formula, space group, case, theory, remark, result, expt.
Ni3PtLa2, #166, -, r2SCAN, -, formation energy from the elements -0.5 eV/atom, -
PtFe7, #47, -, PBEsol, -, volume 12 Å3/atom, -
MoRb2OCl5, #107, ε_biax = +1% in the (110) plane, mBJ, -, largest atomic spin magnetic moment 0.943 μ_B, -
Cr3Si-type Nb3Si, -, uniaxial strain ∥ [001]: +1.6%, HSE06, -, theoretical energy gap 0.0 eV, "unstrained Nb3Si (A15, Pm-3n): band gap = 0 eV (a metal, no gap)"
CuNi3Co4, #10, uniaxial strain ∥ [010]: +2%, PBEsol, -, longest Ni bond length in the first coordination shell 2.496 Å; avg. transverse strain ε_T -0.558 %, -
MoTa4Si3, #140, -, SevenNet-l3i5 (machine-learned potential), -, volume 16 Å3/atom, -
CuPtF4, #71, uniaxial strain ∥ [100]: -1.5%, PBEsol, -, theoretical energy gap 0.0 eV, -
Hf4C2AsSe, P-6m2, -, vdW-DF3-opt1, -, theoretical energy gap 0.0 eV, -
SbTeSe3, #11, under an applied pressure of 6 GPa, PBEsol, -, density of states N(E) averaged over approximately E_F ± 0.2 eV 0.237 states/eV per atom, -
ZnYPS, #166, -, HSE06+D3, -, theoretical lowest direct bandgap 1.993 eV, -
I2Br, #5, uniaxial strain ∥ [100]: -1%, DD-r²SCANH, "doubtful: differences from other cells or methods may come from unequal k-meshes, smearings or other settings", theoretical lowest direct bandgap 2.485 eV, -
Pt4CoFe3, #123, -, PBEsol+DMFT, -, long-time d-shell moment in the paramagnet (maximum over sites) 2.548 μ_B; maximum instantaneous local moment of a d shell 2.799 μ_B, -
S, #15, sheared by +4.5% between the [010] and [001] axes, HSE06+D3, -, mean nearest-neighbor separation 1.970 Å; smallest first-neighbour distance of sulfur 1.970 Å; longest S bond length in the first coordination shell 2.143 Å, -
Mg2Zn5S7, R3m, -, r2SCAN, -, formation energy from the elements -1.2 eV/atom, -
Ba3SrMg4, P4/mmm, +1.5% uniaxial strain along [001], r2SCAN, -, avg. transverse strain ε_T -0.631 %, -
Sr3GeO, Pnma, at 6 GPa, r2SCAN, -, n at 193 nm 1.285; imaginary part of the refractive index at 193 nm 1.381, -
Ni2Pd2Zr3P4, #6, -, SCAN+rVV10, doubtful: it includes the strain energy of another functional's geometry, formation energy from the elements -1.1 eV/atom, -
MgSbTe2Cl, #12, -, evGW@r²SCAN, -, theoretical energy gap 2.3 eV, -
CdLiLaAs2, #156, -, r2SCAN, -, volume 24 Å3/atom, -
Zr3As4, #220, uniaxial strain ∥ [001]: -0.8%, r2SCAN, -, mass per unit volume 7.016 g/cm^3; mean nearest-neighbor separation 2.775 Å; smallest first-neighbour distance of arsenic 2.771 Å; longest As bond length in the first coordination shell 3.087 Å; avg. transverse strain ε_T 0.211 %, -
Ir3FeHf4, #139, -, SevenNet-0 (machine-learned potential), -, lowest optical phonon frequency at Γ (imaginary shown as negative) 22.77 1/cm, -
Fe3Mn, #187, -, MEAM (force field), -, volume 12 Å3/atom, -
Al4Sc2InN7, #160, ε_biax = +2% in the (0001) plane, GW (G₀W₀@HSE06), -, theoretical lowest direct bandgap 3.045 eV, -
ReTa2S4Se2, #156, -, LDA, -, net spin moment 0.0 μB per atom, -
AlPdNi2, #123, -, r2SCAN, -, bulk modulus B_0 193 GPa, -
Ac2SiI2, P-3m1, +1% biaxial strain in the (0001) plane, rMS-RPBEl, -, electron effective mass m* 0.36 mₑ, -
ordered Mg0.25Hg0.5Zn0.25Te, #115, uniaxial strain ∥ [001]: +0.5%, DD-RSH-CAM, -, theoretical lowest direct bandgap 1.302 eV, -
Li2SiO3, #36, "+3.6% [010] uniaxial strain, lateral dimensions fixed", LDA, -, energy relative to the unstrained structure 5.231 meV/atom; uniaxial tensile stress (negative in compression) 4.780 GPa, -
C2H6Hg, P21/c, -, HSE06+D3, -, electron effective mass m* 0.97 mₑ, -
Sn3Sr4O10, #139, -, PBEsol, -, theoretical energy gap 1.8 eV, -
AlSc3Zn2O8, #166, -, PBEsol, -, volume 11 Å3/atom, -
Cu6MnTiSc4, #164, -, PET-OMat-S (machine-learned potential), -, lowest optical phonon frequency at Γ (imaginary shown as negative) 89.95 1/cm, -